formula & symmetry & system & theory & remark & result \\
\hline
V_O near the orthorhombic Hf$_{0.5}$Zr$_{0.5}$O$_2$(100)/amorphous SiO$_2$ interface & - & 0.3 Å into the orthorhombic Hf0.5Zr0.5O2 from interface 1, total charge 0, reaction: the O vacancy + H2 → 2 H on its cations & RPBE & one path at one site in one model; the bonds that change differ from those named; the reactants have a lower arrangement; not checked against measurements & forward barrier height 1.03 eV; ΔE$_{rxn}$ -0.63 eV \\
unbroken, regular Si-O bond in the vicinity of the a-SiO$_2$-on-a-InGaZnO$_4$ interface (model no. 2) & - & 2.1 Å into the amorphous SiO2 from interface 1, total charge 0, reaction: Si-O + a free H atom → Si• + H-O & r2SCAN+rVV10 & one path at one site in one model; an end point may not be fully relaxed; a higher saddle may be missing; more than one step, with one saddle converged; the path dips below its end; not checked against measurements & energy of the transition state relative to the final state 0.43 eV \\
bare W(110) & - & reaction Mo(MeCp)(CO)2(NO) → Mo(MeCp)(CO)(NO)* + CO* (Mo(MeCp)(CO)2(NO) = dicarbonyl(methylcyclopentadienyl)(nitrosyl)molybdenum) at a full inhibitor layer of acetylacetone (enol) (bound by Hacac → C5H7O2* + ½ H2; 2.7 per nm²), 1.48 nm² cell, gas at 10 Pa & transition-state theory on rev-vdW-DF2//r2SCAN+rVV10 & not checked against measurements; from a constrained structure, not a true saddle; the top may be a constrained point on the way into the layer; with estimated vibrations & log10 of the forward rate constant from the adsorbed state (s⁻¹) at 250 °C -14.0 \\
O$_3$(ad) → O$_2$(ad) + O(ad) on Cp/Ru(0001) (Cp precoverage 1.9 × 10¹⁴ cm⁻²) & - & A = 1.59 nm² & optB88-vdW//rev-vdW-DF2 & the same calculation in rev-vdW-DF2 missed its lab check on clean surfaces' barriers; an adsorbed state may be short-lived; no saddle, as the path falls straight to the products; a reactant or product has no intact minimum & height of the proposed path's energy maximum above the individually adsorbed products 2.94 eV \\
clean (100) surface of TiN & - & reaction MoOCl4 → MoOCl3* + Cl* at a full inhibitor layer of butylphosphonic acid (bound by BuPO3H2 → PC4H10O3* + ½ H2; 5.6 per nm²), at a gas pressure of 10 Pa, in a 1.78 nm² simulation cell & transition-state theory on r2SCAN+rVV10 & not checked against measurements; a surface atom is drawn up, over an unknown barrier; each molecule is taken to wait as the bound ion; from a constrained structure, not a true saddle; its electronic state is in doubt; with estimated vibrations & log10 of the reaction probability at 400 °C -40.8 \\
clean GaAs(001)-c(4×4)β & - & reaction H2(g) → H* + H* (dissociative adsorption) at the two atoms of one dimer (bare As and bare As), the dimer is the middle one of its block, 1.28 nm² cell & r2SCAN+rVV10 & not checked against measurements & adsorption energy of the reactant before it reacts (negative values mean binding) -0.03 eV \\
amorphous In-Zn oxide (In:Zn = 1:1) & - & Zn atom (bonded to 5 O at 1.93 to 2.41 Å), defect-free, quenched sample 1 & r2SCAN with semicore states & such values missed their lab check; a learned potential made the glass & ⁶⁷Zn quadrupolar coupling constant C_Q 21.3 MHz \\
the gas-phase dissociative ionization e⁻ + SbH2(iPr) → SbH(iPr)⁺ (rearranged) + H + 2 e⁻ & - & - & ωB97M-V//ωB97X-D3(BJ) & not checked against measurements & E$_{th}$ (thermochemical, 0 K) 10.38 eV \\
cubic Y2O3 & Ia-3 & Ru on Y's site, on the 8a site with 6 O neighbours at a mean 2.28 Å & r2SCAN & - & shortest Ru–O bond length, q = +3 1.95 angstrom; displacement of Ru from the lattice site in charge state +3 0.00 angstrom; shortest Ru–O bond length, q = -1 2.25 angstrom; displacement of Ru from the lattice site in charge state -1 0.00 angstrom; shortest Ru–O bond length, q = -3 2.16 angstrom; displacement of Ru from the lattice site in charge state -3 1.14 angstrom \\
Lu5Ir2 & C2/c & r2SCAN structure, axes b < c < a & LAK & - & v$_F$ (Fermi-surface average) 2.43 ×10⁵ m/s \\
CH$_3$C(CH)(CH$_3$)NH$_2$/Rh(111) adsorption system & - & - & rev-vdW-DF2 & - & total net Bader charge summed over the adsorbate atoms -0.06 e; adsorption-induced work function change at a coverage of one adsorbate per 1.01 nm² -1.21 eV; highest harmonic vibrational frequency of the adsorbate 3400 1/cm \\
amorphous Al$_2$O$_3$ with 7.2 OH per 100 Å² of surface & - & Mo(CO)6 adsorbed on a full inhibitor layer of butyltrihydroxysilane (bound by Si(nBu)(OH)3 + OH* → SiC4H11O3* + H2O; 3.6 per nm²), less one molecule per cell,, supercell area of 1.11 nm² & HSE06-D3(BJ)//r2SCAN+rVV10 & not checked against measurements; one patch of a glass that a learned potential made; the reference layer relaxed to a lower form; the slab has a lower form & molecular adsorption energy, E(surface + molecule) − E(surface) − E(molecule) -0.77 eV \\